DFT results

Task: estimate the LDA on r²SCAN+rVV10 geometries result for a Pca2_1 Hf₀.₅Zr₀.₅O₂ (010) slab in vacuum (6 cation layers) (polar c axis, alternating Hf and Zr planes, 2 O adsorbed as peroxide on each surface per 27 Å² cell) (remark: not checked against measurements).
Answer: magnitude of the difference between its faces' vacuum levels 1.02 eV

Task: estimate the r²SCAN+rVV10 result for a free-standing θ-Al₂O₃(001) slab (C2/m) with 5 cation layers (indexing cell: 11.8 × 2.9 × 5.6 Å, adsorbates: none) (remark: not checked against measurements).
Answer: magnitude of the difference between its faces' vacuum levels 1.77 eV

Task: estimate the LDA on r²SCAN+rVV10 geometries result for a free-standing (10-11) film of 6 cation layers cut from hexagonal (P-3m1) La2O3 (indexed on a 3.9 × 3.9 × 6.1 Å cell, 2×1 cell, with 5 H2O taken up on each face per 55 Å² cell) (remark: not checked against measurements; sensitive to the arrangement of H).
Answer: magnitude of the difference between its faces' vacuum levels 0.01 eV